First-principles data

crystal	symmetry	method	result	expt.
Zr6C2ON3	C2/m, No. 12	r²SCAN	theoretical E_gap 0.0 eV	-
NiPdCuAl	F-43m, No. 216	r²SCAN	L* (CIELAB colour) 80; redness (a*) -3; CIELAB b* 4; C* 5	-
Nb8Ni2PdSb4	I-42m, No. 121	r²SCAN	average interband ε₂ between 800 and 2500 nm 44	-
TiO2-II	-	GW (G₀W₀@r2SCAN)	theoretical smallest direct gap 4.30 eV; quasi-particle pole strength at the valence band top 0.73; renormalisation factor Z at the conduction-band minimum 0.73	TiO2 (anatase, I41/amd): smallest direct gap 3.5 eV
Bi4Se3S3	Pmc21	r2SCAN+rVV10	me* 0.56 m0	-
CsSnSb	P6_3mc, No. 186	HSE	theoretical E_gap 0.6 eV	-
Ca2YVO6	P21/c	r²SCAN	me* 1.50 m0	-
CaAsO3	Cmcm, No. 63	r²SCAN	ε1 at 633 nm -0.37; dielectric loss factor ε″ at 633 nm wavelength 0.20	-